Calculated properties

When Va_{N}-Y_{Al} in AlN (aluminium nitride) (charge -1, spin 1, about Cs symmetry, nucleus: N with 4 Al at 1.88 to 1.91 Å, 4.2 Å from the atom with the most spin, mean of 2 alike) is calculated with HSE06 hybrid DFT (remark: the ground state is unsure), the isotropic part of the nitrogen-14 hyperfine tensor is 6.49 MHz, the ¹⁴N dipolar HFCC A_dip (A∥ = A_iso + 2A_dip) is 0.79 MHz, the ¹⁴N quadrupole coupling constant e²qQ/h is 0.12 MHz, the asymmetry parameter of the electric-field-gradient (EFG) tensor is 0.89, the net unpaired spin inside the atomic Voronoi polyhedron is 0.032 electrons and the Ns↑ − Ns↓ in the atom's PAW sphere is 0.004 electrons.